Simulation summary

MnBi<sub>2</sub>Te<sub>4</sub> [R-3m, No. 166] by r²SCAN0 → C<sub>33</sub> 22.4 GPa, C<sub>44</sub> 9.9 GPa, C<sub>66</sub> 23.1 GPa
corundum-type Ta<sub>2</sub>Mg<sub>4</sub>O<sub>9</sub> [P-3c1, No. 165] by HSE06, corrected for spin-orbit coupling → enthalpy of formation -2.93 eV/atom
orthorhombic perovskite GaLaO<sub>3</sub>, single point on the r2SCAN geometry by HSE06 with spin-orbit coupling → calculated E<sub>g</sub>^dir 5.51 eV; vs measured: band gap = 4.4 eV (orthorhombic perovskite)
perovskite MnRbF<sub>3</sub> [Pm-3m, No. 221] by r²SCAN+D4 → a-axis length 4.226 Å; vs measured: a = 4.25 Å (cubic, X-ray diffraction)
orthorhombic CsPbBr3 [Pnma] by DFT (LDA) (remark: it relaxed far from the starting structure) → high-frequency relative permittivity 4.86
VCo3 [P63/mmc] by DFT-PBEsol → net spin moment 0.00 Bohr magnetons per atom
fcc Pt by revPBE+D3 → spin moment per Pt atom 0.00 μ_B
Ta<sub>5</sub>Ge<sub>3</sub> [I4/mcm, No. 140] by PET-OMat (a learned potential that was trained on PBE), at its own relaxed structure and not DFT's → V/N 16.8 Å^3/atom
full-Heusler InHfPd<sub>2</sub>, single point on the r2SCAN geometry by RPA (remark: from fcc In) → enthalpy of formation -0.75 eV/atom
Na<sub>2</sub>SO<sub>3</sub> [P-3, No. 147] by SCAN → calculated E<sub>g</sub>^dir 5.73 eV
NaCl-type SrTe by PBE0 → G (polycrystalline average) 21.8 GPa, polycrystalline elastic modulus E 54.0 GPa, aggregate Poisson's ratio 0.238, C<sub>11</sub> 80.1 GPa, C<sub>12</sub> 11.5 GPa, C<sub>13</sub> 11.5 GPa
CuBaTeF [P4/nmm, No. 129] by r²SCANh → calculated E<sub>g</sub>^dir 1.88 eV; vs measured: band gap = 2.3 eV (298 K, bulk sample)